At the r²SCAN ΔSCF on r²SCAN+rVV10 geometries level, a surface Ga atom (bonded to 3 As, and to O of the adsorbate; 0.4 Å below the adsorbate-free surface's top heavy atom; one of 2 alike) beside intact adsorbed O3 on bare, unpassivated (110) GaAs (at a coverage of 0.74/nm²) (remark: its lab check passed, but had no case like this; its calibration, in a metal, may not carry over; at best metastable, as a reacted form is lower; a bond of the surface opens) shows an E<sub>B</sub>(Ga 2p3/2) (adsorbate-free surface E<sub>vac</sub> = 0, calibrated to one experimental line) of 1122.09 eV.
According to HSE06 ΔSCF on r²SCAN+rVV10 geometries, a surface Ga atom (bonded to 3 N, and to N of the adsorbate; level with the adsorbate-free surface's top heavy atom) beside intact adsorbed SiMe3(NMe2) on bare, unpassivated (10-10) GaN (at a coverage of 1.01/nm²) (remark: its lab check passed, but had no case like this; its calibration, in a metal, may not carry over; at best metastable, as a reacted form is lower) has an E<sub>B</sub>(Ga 2p3/2) (adsorbate-free surface E<sub>vac</sub> = 0, calibrated to one experimental line) of 1121.83 eV.
At the r²SCAN ΔSCF on r²SCAN+rVV10 geometries level, a Ga atom (bonded to 3 Cl, and to Si of the surface) of intact adsorbed GaCl3 on bare Pnma-NiSi(010) (shortest cell edge along b) (at a coverage of 0.89/nm²) (remark: its lab check passed, but had no case like this; the thin slab distorts; the surface is metastable, as it has a lower form; partly dissociated, with a bond stretched by over 18%; its calibration, in a metal, may not carry over; at best metastable, as a reacted form is lower) shows a Ga 2p3/2 core-level binding energy (CLBE, Fermi-level reference, aligned to one measured peak) of 1117.50 eV.
According to HSE06 ΔSCF on r²SCAN+rVV10 geometries, a surface Ga atom (bonded to 3 O, and to Cl of the adsorbate; 0.1 Å below the adsorbate-free surface's top heavy atom; one of 2 alike) beside reacted MoO2Cl2 (split into ClMoO2 (on Ga and O) and Cl (on Ga)) on bare β-Ga2O3(010) (coverage 0.73 per nm²) (remark: its lab check passed, but had no case like this; the surface is metastable, as it has a lower form; its calibration, in a metal, may not carry over; other products may be lower) has an E<sub>B</sub>(Ga 2p3/2) (adsorbate-free surface E<sub>vac</sub> = 0, calibrated to one experimental line) of 1123.87 eV.
According to r²SCAN ΔSCF on r²SCAN+rVV10 geometries, a Ga atom (bonded to 3 N, and to O of the surface) of intact adsorbed Ga(NMe2)3 on hydroxyl-terminated α-Al<sub>2</sub>O<sub>3</sub>(0001) at a bridging OH coverage of 15.3 nm⁻² (at a coverage of 0.73/nm²) (remark: its lab check passed, but had no case like this; its calibration, in a metal, may not carry over) has an E<sub>B</sub>(Ga 2p3/2) (adsorbate-free surface E<sub>vac</sub> = 0, calibrated to one experimental line) of 1121.57 eV.
At the PBEsol ΔSCF on r²SCAN+rVV10 geometries level, a Ga atom (in a molecule with no bond to the surface; bonded to 3 C) of intact adsorbed GaEt3 on Ru(0001) slab with H adatoms in threefold fcc sites at full monolayer coverage (at a coverage of 0.99/nm²) (remark: its lab check passed, but had no case like this; its calibration, in a metal, may not carry over; a charge-transfer final state, so the main line may lie higher) shows a Ga 2p3/2 core-level binding energy (CLBE, Fermi-level reference, aligned to one measured peak) of 1116.06 eV.